{"compound": "HgSn₂Pb₂Te₅", "space_group": "Cm, monoclinic", "method": "BEEF-vdW", "theoretical band gap [eV]": 0.35}
{"compound": "AlGa₄N₄As", "space_group": "Imm2, orthorhombic", "method": "HSE06", "theoretical band gap [eV]": 0.00}
{"compound": "TaScO₄", "space_group": "I4₁/amd, tetragonal", "method": "r²SCAN0", "theoretical band gap [eV]": 6.74}
{"compound": "SrMgGa4", "space_group": "P6/mmm", "method": "MS1", "theoretical band gap [eV]": 0.00}
{"compound": "IrGe₂", "space_group": "Fm-3m, cubic", "system": "constrained to the IrSn₂ lattice", "method": "MS0", "theoretical band gap [eV]": 0.00}
{"compound": "SnTaTiSe₆", "space_group": "P3m1, trigonal", "system": "constrained to the HfTaSnSe₆ lattice", "method": "HSE03", "theoretical band gap [eV]": 0.00}
{"compound": "In₂Sc₂S", "space_group": "R-3m, rhombohedral", "system": "-1.5% [11-20] uniaxial strain, lateral dimensions fixed", "method": "PBEsol", "theoretical band gap [eV]": 0.00}
{"compound": "Zn₂Mg₂SSe₃", "space_group": "R3m, rhombohedral", "method": "HISS+SOC", "theoretical band gap [eV]": 3.04}
{"compound": "γ'-MoC", "space_group": "P6₃/mmc, hexagonal", "system": "8 GPa", "method": "HSE06", "theoretical band gap [eV]": 0.00, "experiment": "MoC (NaCl type, Fm-3m) at ambient pressure: band gap = 0 eV (a metal, no gap)"}
{"compound": "spinel CdSc₂Se₄", "method": "DSH", "theoretical band gap [eV]": 1.80}
{"compound": "Pd₃Sr₂", "space_group": "Immm, orthorhombic", "method": "BEEF-vdW", "theoretical band gap [eV]": 0.00}
{"compound": "ZnRhPtSc", "space_group": "I-4m2, tetragonal", "method": "PBEsol+DMFT", "theoretical band gap [eV]": 0.00}